Computed values

Measurements on unstrained SiC (α (hexagonal), P63mc) find a band gap of 3.0 eV.
Task: estimate the mBJ result for SiC (P3m1) (+2% uniaxial strain along [1-100], other dimensions held).
Answer: calculated band gap 2.60 eV

Task: estimate the LMBJ result for CuC4P3 (No. 46).
Answer: calculated band gap 0.00 eV

Q: What does SevenNet-l3i5 (machine-learned potential) give for GdHgGa (No. 194)?
A: The shear modulus (Hill average) is 26.43 GPa, the Young's modulus (Hill average) is 69.96 GPa, the elastic constant C11 is 124.0 GPa, the elastic constant C12 is 74.91 GPa, the elastic constant C13 is 40.54 GPa and the elastic constant C33 is 73.26 GPa.

Task: estimate the DFT (PBEsol) result for Mn4CrSi3 (No. 140).
Answer: volume 11.0 Å³/atom

Task: estimate the DFT (r2SCAN) result for RuCo2CuAl4 (No. 139).
Answer: calculated band gap 0.00 eV

Task: estimate the PET-OMAD-S (machine-learned potential) result for V3CAs (No. 63).
Answer: shear modulus (Hill average) 89.87 GPa, Young's modulus (Hill average) 233.2 GPa, Poisson's ratio (Hill average) 0.297, longitudinal speed of sound in a polycrystal 6.778 km/s, transverse speed of sound in a polycrystal 3.639 km/s and elastic Debye temperature 532.4 K

Q: What does AM05 give for LaN2 (No. 225)?
A: The density of states within about 0.2 eV of the Fermi level is 1.368 states/eV per atom and the mean Fermi velocity is 3.051 10⁵ m/s.

Q: What does DFT (LDA) give for Pb2O3 (No. 148)?
A: The calculated smallest direct gap is 1.561 eV.

Q: What does DFT (PBEsol) give for MnWB (No. 127)?
A: The elastic constant C13 is 196.8 GPa, the elastic constant C33 is 519.1 GPa, the elastic constant C44 is 186.6 GPa, the Poisson's ratio (Hill average) is 0.265, the longitudinal speed of sound in a polycrystal is 6.343 km/s and the transverse speed of sound in a polycrystal is 3.586 km/s.

Task: estimate the MS0 result for PtAgRu6 (No. 10).
Answer: density of states within about 0.2 eV of the Fermi level 0.872 states/eV per atom

Task: estimate the HSE12s result for Hg3Zn3SSe5 (P3m1) (+2.4% biaxial strain in the (0001) plane).
Answer: calculated smallest direct gap 0.729 eV

Task: estimate the PET-MAD-S 1.6 (machine-learned potential) result for K5AgO2Te (P4/mmm).
Answer: elastic constant C44 5.88 GPa, Poisson's ratio (Hill average) 0.321, longitudinal speed of sound in a polycrystal 3.614 km/s, transverse speed of sound in a polycrystal 1.856 km/s and elastic Debye temperature 200.0 K

Q: What does DFT (r2SCAN) give for Pb3Hg2S2Te3 (Cm) (remark: doubtful: it includes the strain energy of another functional's geometry)?
A: The formation energy is -0.35 eV/atom.

Task: estimate the r2SCAN+D3(BJ) result for ordered In0.5Ga0.5Te (No. 156).
Answer: volume 33.1 Å³/atom

Task: estimate the DFT (r2SCAN) result for Nb5Pd (No. 65).
Answer: formation energy -0.11 eV/atom

Q: What does rev-vdW-DF2 give for TiGe (P4/mmm)?
A: The volume is 16.0 Å³/atom.

Task: estimate the DFT (r2SCAN) result for BiSbSe3 (No. 11) (remark: doubtful).
Answer: mean electron effective mass 0.17 m_e

Task: estimate the DFT (r2SCAN) result for wurtzite HgTe (No. 186).
Answer: energy relative to the P42/mnm structure -40.07 meV/atom

Q: What does DFT (PBEsol) give for Mo4Cr3WMn4Si4 (No. 215)?
A: The density is 8.864 g/cm³, the mean distance to the nearest neighbour is 2.495 Å, the lattice constant a is 5.826 Å and the mean distance from the Si site to its 14 nearest neighbours is 2.690 Å.

Task: estimate the hybrid DFT (HSE06) result for CaSiP2O8 (No. 15) (under uniaxial strain of -1.2% in the [001] direction).
Answer: calculated band gap 7.79 eV

Q: What does DFT (r2SCAN) give for Ni4Au2CuAgPb8 (C2/m) (at 1 GPa)?
A: The lattice constant a is 10.62 Å, the lattice constant b is 8.569 Å, the lattice constant c is 9.078 Å, the density is 12.16 g/cm³, the mean distance to the nearest neighbour is 2.657 Å and the shortest distance from Pb to its first shell of neighbours is 2.639 Å.

Task: estimate the optB88-vdW result for Ag2AlH5 (P4/mmm) (on the lattice of Na2AlH5) (remark: doubtful: the gap is so narrow that the bands may be crossed or inverted).
Answer: calculated band gap 0.03 eV

Task: estimate the hybrid DFT (HSE06) result for Sc2InO (No. 166).
Answer: elastic constant C13 57.15 GPa, elastic constant C33 213.4 GPa, elastic constant C44 73.51 GPa, Poisson's ratio (Hill average) 0.218, longitudinal speed of sound in a polycrystal 6.161 km/s and transverse speed of sound in a polycrystal 3.699 km/s

Task: estimate the DFT (PBEsol) result for Ga2AlB2P5 (R3m) (-1% uniaxial strain along [0001]).
Answer: volume 16.5 Å³/atom